Computed values

hexagonal silicon carbide (SiC) in P6₃mc, polytype 4H, balanced biaxial tensile strain parallel to (0001), thickness free to relax by r2SCAN → strain energy (at 24% biaxial strain) 1285.3 meV/atom, strain energy (at 26% biaxial strain) 1434.0 meV/atom
Al in Fm-3m, in biaxial tension in (110), equal strains in the plane, free along its normal by r2SCAN → strain energy (at 12% biaxial strain) 172.7 meV/atom
aluminum nitride (AlN) in P6₃mc, ordered alloy with Sc substituting for 1 of 4 Al atoms, wurtzite, charge-neutral Al₃ScN₄ cell, space group P3m1, Sc occupying entire (0001) planes, (101̄0)[1̄21̄0] shear with all other stress components relaxed by r2SCAN → strain energy (at 21% shear strain) 134.3 meV/atom, strain energy (at 22.8% shear strain) 151.3 meV/atom, strain energy (at 24.5% shear strain) 167.7 meV/atom
indium phosphide (InP) in F4̄3m, ordered alloy with C substituting for 1 of 8 In atoms, In₇CP₈ (F4̄3m), uncharged cell, pure shear stress on (111) along [112̄], other stresses zero by r2SCAN → strain energy (at 21% shear strain) 55.8 meV/atom, strain energy (at 22.8% shear strain) 63.2 meV/atom, strain energy (at 24.5% shear strain) 67.9 meV/atom